DFT results

Formula, Space group, Functional, Theoretical bandgap [eV]
SrCaMgAsP, #36, HSE06, 1.59
Zr3Mn2In, #123, r²SCAN, 0.00
langasite-type Ca3Ga3NbSi2O14, -, HSE06, 5.34
NiPdPt2O6, #65, HSE06, 2.10
SrCeAlS4, #11, HSE06, 2.62
Sr2AlIrO6, Fm-3m, r²SCAN, 0.00
LaYRhZn, #216, r²SCAN, 0.00
AuGaS2, #122, HSE06, 1.01
ScSnF7, #4, HSE06, 7.43
La6AsP5, C2/m, HSE06, 0.09
In3AlSb4, #215, GW (G₀W₀@r2SCAN), 0.81
Rb(O2)3, #15, r²SCAN, 0.17
Co2CrV3(PO4)6, #1, HSE06, 1.50
NbPd8Cu2, #12, r²SCAN, 0.00
GaHf6N3, #11, r²SCAN, 0.00
Ti10RhSb5, #97, r²SCAN, 0.00